Computed values

Compound & System & Method & Remark & Work function Φ [eV] \\
\hline
NbS2 (niobium(IV) sulfide) & two-dimensional structure & MS2 & - & 6.17 \\
tantalum tin sulfide TaSnS4 & two-dimensional structure, isotropic in-plane strain of +1.2% & DFT (PBE) & - & 5.62 \\
ReSTe & two-dimensional structure & DFT (PBEsol) & doubtful & 3.87 \\
MgP2ZrS6 & sheet & DFT (r2SCAN) & doubtful: the cells may be in different spin or electronic states, so their differences needn't come from the stated change & 4.16 \\
molybdenum rhenium selenide MoReSe4 & two-dimensional structure & DFT (PBE) & - & 4.27 \\
HfZrBi2Br2 & sheet, +1.5% biaxial strain in its plane & rVV10 & - & 4.44 \\
zirconium vanadium sulfide Zr3VS8 & two-dimensional structure & DFT (PBEsol) & - & 5.82 \\
Sr2CuO2I2 & sheet & DFT (PBEsol) & - & 6.30 \\
VTe2 (vanadium(IV) telluride) & two-dimensional structure & DFT (PBEsol) & - & 4.62 \\
NiSBr & two-dimensional structure, uniaxial strain εxx = +1.5%, x ∥ shortest lattice vector & revPBE & - & 5.35 \\
TaMoSe2S2 & two-dimensional structure & r²SCAN+rVV10 & doubtful & 5.77 \\
Nb2S3Se & two-dimensional structure & DFT (PBEsol) & doubtful & 6.03 \\
zirconium molybdenum selenide ZrMoSe4 & two-dimensional structure, uniaxial strain of +2% in the sheet plane, transverse to the shortest primitive vector & revPBE & - & 5.49 \\
ReSeTe & two-dimensional structure & DFT (PBEsol) & - & 4.12 \\
WVSe2Te2 & two-dimensional structure, uniaxial strain εxx = +1.5%, x ∥ shortest lattice vector & r²SCAN+rVV10 & doubtful & 4.84 \\
Cd2SeTe & sheet & rev-vdW-DF2 & - & 5.11 \\
HgGeTe2 & two-dimensional structure, isotropic in-plane strain of -1.2% & DFT (PBEsol) & doubtful & 5.04 \\
Zr2TaNbS4Se4 & two-dimensional structure, isotropic in-plane strain of +0.75% & DFT (r2SCAN) & doubtful & 5.25 \\
TiSSe & two-dimensional structure & DFT (PBEsol) & - & 5.48 \\
copper nickel oxide CuNiO4 & two-dimensional structure, isotropic in-plane strain of +1% & DFT (PBEsol) & - & 7.56 \\
TaW2S3Se3 & two-dimensional structure & RPBE & doubtful & 5.34 \\
WMoTe4 & sheet & DFT (PBE) & - & 4.38 \\
FeBr2 (iron dibromide) & two-dimensional structure & DFT (LDA) & - & 5.08 \\
Ga2Te3 (gallium sesquitelluride) & two-dimensional structure, with the lattice vectors of In2Te3 & hybrid DFT (HSE06) & doubtful: this k-mesh is coarse for a metal & 5.69 \\
WV2S6 & sheet & DFT (PBE) & - & 5.90 \\
V3S2Se4 & two-dimensional structure, with the lattice vectors of Sn3S2Se4 & DFT (LDA) & doubtful & 5.55 \\
Mo2SeTe3 & sheet, +3% biaxial strain in its plane & optB86b-vdW & doubtful & 4.73 \\
GeSSe & two-dimensional structure, +2.4% in-plane uniaxial strain perpendicular to the shortest lattice vector, other dimensions fixed & DFT (LDA) & doubtful & 5.70 \\
SnCdSeTe & sheet, on the lattice of SnGeSeTe & DFT (r2SCAN) & doubtful & 3.86 \\
ZrSnS2Se2 & two-dimensional structure, isotropic in-plane strain of -1.5% & SCAN & doubtful & 6.16 \\
CrNbS4 & sheet & DFT (PBEsol) & - & 5.98 \\
ZrTe2 & sheet & DFT (r2SCAN) & - & 4.97 \\